Computed values

Within PBE, a trigonal SnSi$_3$(11-20) slab (space group P3m1, No. 156) (12.2 Å thick hydrogen-passivated film) is found to have an electron affinity of 3.58 eV.

Within PBEsol, a rhombohedral GaAlO$_3$(11-20) slab (space group R3c, No. 161) (t$_{film}$ = 9.8 Å) is found to have an electron affinity of 4.83 eV.

The (11-20) surface of InGaP2 (space group P3m1) (4.0 Å film) was studied in PBEsol, where its electron affinity equals 3.85 eV.

Within revPBE+D3(BJ), the (101) surface of CaCdF4 (space group P4/mmm) (6.4 Å film) is found to have an electron affinity of 3.59 eV.